Computed values

1. vanadium aluminum carbide MAX phase (space group P6$_{3}$/mmc), Hf$_{V}$, substituted fraction x = 1/16: BLYP (remark: doubtful: it includes the strain energy of another functional's geometry) substitution energy E$_{sub}$ 0.15 eV
2. cubic Mn$_{11}$Si$_{5}$ (space group Pm-3m), As$_{Si}$ (site 1 of 3), substituted fraction x = 1/10: MS-B86bl (remark: doubtful: it includes the strain energy of another functional's geometry) substitution energy E$_{sub}$ 1.28 eV
3. monoclinic Cu$_{2}$HgS$_{2}$Se$_{2}$Si (space group C2), vanadium replacing silicon, substituted fraction x = 1/4: PBEsol substitution energy E$_{sub}$ 0.01 eV
4. orthorhombic AlAs$_{6}$GaIn$_{4}$ (space group C222), Cd$_{In}$ (site 1 of 2), substituted fraction x = 1/8: r2SCAN+rVV10+SOC (remark: doubtful: it includes the strain energy of another functional's geometry) substitution energy E$_{sub}$ 0.95 eV
5. rhombohedral As$_{2}$AuCs$_{5}$ (space group R-3m), Ni$_{Au}$, substituted fraction x = 1/4: r2SCAN (remark: doubtful: the run may have ended in a false, metastable or unconverged electronic or spin state) substitution energy E$_{sub}$ 1.52 eV
6. tetragonal Ge$_{2}$Hf$_{3}$ (space group P4/mbm), Li$_{Hf}$ (4-fold site), substituted fraction x = 1/18: r2SCAN+rVV10 (remark: doubtful: it includes the strain energy of another functional's geometry) substitution energy E$_{sub}$ 1.26 eV
7. orthorhombic Cu2GeSe3 (space group Imm2), Br substituting for Se (next to 2 Cu and 2 Ge), 1 in 15: PBEsol (remark: doubtful: it relaxed to a cell whose proportions differ from the given one's by over 8%) substitution energy E$_{sub}$ 0.50 eV
8. tetragonal BaBiP$_{2}$Pd$_{4}$ (space group P4/mmm), As$_{Bi}$, substituted fraction x = 1/4: PBEsol substitution energy E$_{sub}$ -0.08 eV
9. tetragonal BaGa$_{6}$Ir (space group P4/mmm), K$_{Ba}$, substituted fraction x = 1/4: rMS-RPBEl (remark: doubtful: it includes the strain energy of another functional's geometry) substitution energy E$_{sub}$ 1.90 eV
10. cubic Ba$_{2}$MgO$_{6}$Pt (space group Fm-3m), Zn$_{Mg}$, substituted fraction x = 1/4: PBEsol substitution energy E$_{sub}$ 3.09 eV
11. monoclinic AlAs$_{6}$In$_{5}$ (space group Pm), Si$_{In}$ (site 5 of 5), substituted fraction x = 1/10: LDA (remark: doubtful: it includes the strain energy of another functional's geometry) substitution energy E$_{sub}$ 0.97 eV
12. hexagonal cadmium telluride, vanadium replacing cadmium, substituted fraction x = 1/18: N12 (remark: doubtful: it includes the strain energy of another functional's geometry) substitution energy E$_{sub}$ 1.82 eV
13. Ti2ZnN (space group P63/mmc), Ru substituting for Zn, 1 in 8: PET-OMAD-S (machine-learned potential) substitution energy E$_{sub}$ 0.25 eV
14. orthorhombic PtSiTi (space group Pnma), Nb$_{Ti}$, substituted fraction x = 1/8: GAM substitution energy E$_{sub}$ 0.09 eV
15. monoclinic AsLiO$_{4}$Rb$_{2}$ (space group P2$_{1}$), Sr$_{Rb}$ (7-fold site), substituted fraction x = 1/8: r2SCAN (remark: doubtful: two programs disagree under PBEsol) substitution energy E$_{sub}$ -0.11 eV
16. hexagonal GeOsSc (space group P-62m), As$_{Ge}$ (next to 6 Os and 3 Sc), substituted fraction x = 1/9: MS-PBEl (remark: doubtful: it includes the strain energy of another functional's geometry) substitution energy E$_{sub}$ 0.12 eV
17. cubic BeCd$_{3}$S$_{4}$ (space group P-43m), Bi$_{S}$, substituted fraction x = 1/16: r2SCAN+D3(BJ)-ATM (remark: doubtful: it includes the strain energy of another functional's geometry) substitution energy E$_{sub}$ 3.72 eV
18. SrAg6As2 (space group P4/mmm), Cu substituting for Ag (site 1 of 3), 1 in 24: WC (remark: doubtful: it includes the strain energy of another functional's geometry) substitution energy E$_{sub}$ 0.44 eV
19. trigonal Pt$_{2}$SSe$_{7}$Ti$_{2}$ (space group P3m1), Cl$_{Se}$ (site 6 of 7), substituted fraction x = 1/21: r2SCAN+D3(BJ) substitution energy E$_{sub}$ -0.94 eV
20. Na2InRhO4 (space group P2/m), Mg substituting for Na (site 1 of 2), 1 in 8: r2SCAN substitution energy E$_{sub}$ -0.41 eV
21. chalcopyrite zinc tin arsenide (space group I-42d), Ni$_{Zn}$, substituted fraction x = 1/8: PBEsol substitution energy E$_{sub}$ 0.66 eV
22. B2 potassium fluoride, Br$_{F}$, substituted fraction x = 1/16: HSE06 substitution energy E$_{sub}$ 2.79 eV
23. rhombohedral Pd$_{4}$Ti$_{3}$ (space group R-3), Cu$_{Pd}$ (8-fold site), substituted fraction x = 1/16: BLYP (remark: doubtful: it includes the strain energy of another functional's geometry) substitution energy E$_{sub}$ 0.81 eV
24. tetragonal CaLa$_{4}$Te$_{5}$ (space group I4/m), I$_{Te}$ (next to 1 Ca and 5 La), substituted fraction x = 1/15: r2SCAN substitution energy E$_{sub}$ 1.15 eV